compound	system	method	remark	ΔEB(Si 2p) relative to the perfect crystal (initial state, mean of 3 atoms 2.6 Å from the defect centre) [eV]	ΔEB(Si 2p) relative to the perfect crystal (initial state, mean of 3 atoms 3.2 Å from the defect centre) [eV]	ΔEB(Si 2p) relative to the perfect crystal (initial state, mean of 5 atoms 3.9 Å from the defect centre) [eV]	ΔEB(Si 2p) relative to the perfect crystal (initial state, mean of 3 atoms 4.6 Å from the defect centre) [eV]	ΔEB(Si 2p) relative to the perfect crystal (initial state, mean of 2 atoms 5.1 Å from the defect centre) [eV]
Si	defect pair of a substitutional B impurity and a substitutional Sb impurity, q = 0	DFT (r2SCAN)	such values missed their lab check; one k-point can split like atoms by about 0.3 eV; the frozen core may make Si's shifts 10 to 20% too large	-0.04	0.31	-0.03	-0.10	0.10